First-principles data

r2SCAN+rVV10 run on clean hexagonal La2O3(0001), C atom (bonded to H, O and 2 C) of intact adsorbed iPrOH, 0.83 nm⁻² coverage finished: C–H bond length = 1.10 Å, C–O bond length = 1.43 Å, smallest bonded C–C distance = 1.51 Å, length of the longest carbon–carbon bond = 1.52 Å, z − z(top heavy atom of the adsorbate-free surface) = 2.7 Å
r2SCAN+rVV10 run on dried amorphous SiO2, with strained, exposed Si and 1.4 free OH per nm², C atom (bonded to H, 2 C and Hf; one of 10 alike) of intact adsorbed HfCp2Cl2, coverage 0.69 per nm² (remark: one small patch, and a learned potential made the glass; the surface is metastable, as it has a lower form) finished: C–H bond length = 1.08 Å, carbon–carbon bond length = 1.42 Å, C–Hf bond length = 2.47 Å, z − z(top heavy atom of the adsorbate-free surface) = 3.4 Å